{"compound": "ordered Ga0.5In0.5YN2", "space_group": "P2/m", "method": "DFT-PBEsol", "Voigt–Reuss–Hill shear modulus [GPa]": 65.45, "modulus of elasticity (Hill average) [GPa]": 174.8, "ν (Hill average)": 0.335, "longitudinal sound speed in the polycrystalline material [km s⁻¹]": 6.198, "transverse sound velocity vt of the polycrystalline aggregate [km s⁻¹]": 3.086}
{"compound": "MgZn4S5", "space_group": "R3m", "method": "PET-OMat-S (machine-learned potential)", "Voigt–Reuss–Hill shear modulus [GPa]": 29.40, "modulus of elasticity (Hill average) [GPa]": 76.83, "ν (Hill average)": 0.307, "longitudinal sound speed in the polycrystalline material [km s⁻¹]": 5.437, "transverse sound velocity vt of the polycrystalline aggregate [km s⁻¹]": 2.871, "θD^el [K]": 347.6}
{"compound": "dipotassium tungstate", "space_group": "Fd-3m", "method": "PET-OMat-S (machine-learned potential)", "Voigt–Reuss–Hill shear modulus [GPa]": 16.74, "modulus of elasticity (Hill average) [GPa]": 43.64, "stiffness matrix element C11 [GPa]": 68.94, "stiffness matrix element C12 [GPa]": 20.93, "stiffness matrix element C44 [GPa]": 13.11}
{"compound": "MnFePd3Ni3", "space_group": "P-4m2", "method": "PET-OMat-S (machine-learned potential)", "Voigt–Reuss–Hill shear modulus [GPa]": 69.78, "modulus of elasticity (Hill average) [GPa]": 182.9, "stiffness matrix element C11 [GPa]": 215.7, "stiffness matrix element C12 [GPa]": 140.5, "stiffness matrix element C13 [GPa]": 128.6, "stiffness matrix element C33 [GPa]": 220.9}